DFT results

We ran GGA-PBEsol on a (010)-oriented film of F$_4$NiSr (~7 Å thick, indexed on the ordered crystal's axes, outermost F replaced by H) and found that its E$_{vac}$ − E$_{VBM}$ is 4.99 eV.

We ran rVV10 on a freestanding sheet of HfS$_3$Se$_3$Sn$_2$ in R3 (thickness of 2 layers) (remark: doubtful) and found that its E$_{vac}$ − E$_{VBM}$ is 5.98 eV.

We ran sX-LDA on a (100)-oriented NaRbS surface in P4/nmm (t$_{film}$ = 7.0 Å) and found that its E$_{vac}$ − E$_{VBM}$ is 4.16 eV.

When a (11-20)-oriented rhombohedral BaBiO$_3$ surface in R-3 (t$_{film}$ = 6.2 Å) is calculated with HSE06 hybrid DFT, the E$_{vac}$ − E$_{VBM}$ is 5.87 eV.

We ran r2SCAN meta-GGA on a (001)-oriented alpha-BaCu$_2$S$_2$ surface (t$_{film}$ = 15.3 Å) and found that its E$_{vac}$ − E$_{VBM}$ is 3.06 eV.

When a (10-10)-oriented GaO$_3$Si surface in P-31m (t$_{film}$ = 8.1 Å) is calculated with MS-B86bl, the E$_{vac}$ − E$_{VBM}$ is 7.37 eV.

We ran vdW-DF-C09 on the (11-20) surface of BaOsFeO6 in P312 (10.2 Å film) (remark: doubtful) and found that its E$_{vac}$ − E$_{VBM}$ is 5.12 eV.

When the (100) surface of Li2MgTiO4 in I-4m2 (10.1 Å film) is calculated with r2SCAN meta-GGA, the E$_{vac}$ − E$_{VBM}$ is 5.88 eV.

When a (11-20)-oriented Al$_3$As$_2$InN$_2$ surface in P3m1 (t$_{film}$ = 5.5 Å) is calculated with GGA-PBEsol, the E$_{vac}$ − E$_{VBM}$ is 5.12 eV.

We ran HSE03 on a (100)-oriented BiLaO$_2$Te surface in I4mm (t$_{film}$ = 6.1 Å) and found that its E$_{vac}$ − E$_{VBM}$ is 4.69 eV.

We ran GGA-PBEsol on the (100) surface of KNaNbOF5 in P4/nmm (8.9 Å film) and found that its E$_{vac}$ − E$_{VBM}$ is 7.93 eV.

We ran HSE06 hybrid DFT on a (001)-oriented CrO$_4$U surface in P2$_1$/c (t$_{film}$ = 5.3 Å) and found that its E$_{vac}$ − E$_{VBM}$ is 5.64 eV.